compound & symmetry & case & theory & remark & result \\
\hline
MoCu₃Se₄ (molybdenum copper selenide) & P4̄3m, no. 215 & Cl incorporated on the Se sublattice (ClSe), site fraction 1/16 & HSE06 hybrid DFT & - & mean density of states in a window of roughly ±0.4 eV centred on E_F 0.514 states/eV per atom \\
SrLaGa2 & P21/m & (010) surface, 6.5 Å film & r2SCAN meta-GGA & - & mean density of states in a window of roughly ±0.2 eV centred on E_F 0.784 states/eV per atom \\
BaBi₂O₄ (barium bismuth oxide) & C2/m, no. 12 & - & rev-vdW-DF2 & - & electron effective mass m* 0.45 m_e \\
KNa₂P (potassium sodium phosphide) & Pmmn, no. 59 & (010) slab, 6.4 Å thick film & HSE12 & - & calculated smallest direct gap 1.102 eV \\
RhCu7 & Fm-3m & neutral Cu vacancy (next to 10 Cu and 2 Rh), 32-atom cell, Rh-rich & DFT-LDA & doubtful: it includes the strain energy of another functional's geometry & E_form 2.04 eV \\
GaZnAsS & R3m, no. 160 & - & SG4 & - & calculated E_gap 0.85 eV \\
Zn₈Se₄TeS₃ & R3m, no. 160 & - & r2SCAN meta-GGA & - & volume 22.2 A^3/atom \\
La₃CeCu₂O₈ (lanthanum cerium copper oxide) & Amm2, no. 38 & - & HSE06 hybrid DFT & - & total magnetic moment per atom 0.01 μ_B/atom \\
Sc₃As₂S & - & slab cut parallel to the (101̄0) plane, approx. thickness: 10 Å, orientation: {211} (parent cubic basis) & DFT-LDA & - & work function 3.53 eV \\
MgAuIn intermetallic & F4̄3m, no. 216 & (110) slab, 4.5 Å thick film & DFT (PBEsol) & - & mean density of states in a window of roughly ±0.2 eV centred on E_F 0.661 states/eV per atom \\
Ba3Ti2SnO9 & Cmm2 & neutral Sn-on-Ti antisite, 30-atom cell & HSE06 hybrid DFT & doubtful: the result may have an error that comes from the set-up or the analysis & average nearest-neighbor outward relaxation at the defect site 0.081 Å \\
BaMn2Ge2 & I4/mmm & (101) surface, 3.8 Å film & HISS & doubtful & work function 4.43 eV \\
NaCaCoH₆ (sodium calcium cobalt hydride) & F4̄3m, no. 216 & neutral vacant Ca site (VCa), supercell size: 36 atoms & LDA (VWN) & - & net magnetic moment of the simulation cell (spin only) 2 μB; largest local magnetic moment (spin contribution) 0.519 μB \\
TaCs₂BrCl₃I₂ & Fmm2, no. 42 & - & r2SCAN meta-GGA & - & density 4.445 g/cc; average nearest-neighbour interatomic distance 2.829 Å; a-axis lattice constant 10.69 Å; unit-cell parameter b 10.96 Å; c lattice constant 11.32 Å; mean nearest-neighbour distance of Cl 2.398 Å \\
AgC₄N₃ & Ima2, no. 46 & - & r2SCAN+D3(BJ) & doubtful & electron effective mass m* 3.49 m_e \\
Hf₂PdCu₂ intermetallic & P4/mbm, no. 127 & (100) slab, 6.8 Å thick film & r2SCAN+D3(BJ)-ATM & - & γ_surf 2.25 J m⁻² \\
Ti₂MoPd intermetallic & P4/mmm, no. 123 & Re incorporated on the Mo sublattice (ReMo), site fraction 1/8 & r2SCAN meta-GGA & - & mean density of states in a window of roughly ±0.4 eV centred on E_F 0.678 states/eV per atom \\
Mg4MnPd5 & P4/mmm & (110) surface, 8.5 Å film & HSE06 hybrid DFT & not the ground state & total magnetic moment per atom 0.49 μ_B/atom \\
MoRh2Cu & I4/mmm & - & HSE03 & - & calculated E_gap 0.00 eV \\
Hf₂PdGe₂ (hafnium palladium germanide) & P4/mbm, no. 127 & - & HSE06 hybrid DFT & - & mean density of states in a window of roughly ±0.2 eV centred on E_F 0.305 states/eV per atom \\
K₃CdH₅ (potassium cadmium hydride) & I4/mcm, no. 140 & - & DFT (PBEsol) & - & K_0 17 GPa \\
Co₂Pt intermetallic & Pnma, no. 62 & (100) slab, 10.3 Å thick film & r2SCAN meta-GGA & - & mean density of states in a window of roughly ±0.2 eV centred on E_F 0.741 states/eV per atom; spin polarization ratio near the Fermi energy -65.28 %; largest local magnetic moment (spin contribution) 2.189 μB \\
MoZrSe₃Te & P3m1, no. 156 & S incorporated on the Se sublattice (SSe) (site 3 of 3), site fraction 1/12 & r2SCAN+rVV10 & - & ΔE_sub -0.59 eV \\
RuNiSi (ruthenium nickel silicide) & P3m1, no. 156 & Zn incorporated on the Ni sublattice (ZnNi) (next to 3 Ni, 6 Ru and 5 Si), site fraction 1/12 & r2SCAN meta-GGA & - & mean density of states in a window of roughly ±0.4 eV centred on E_F 0.559 states/eV per atom \\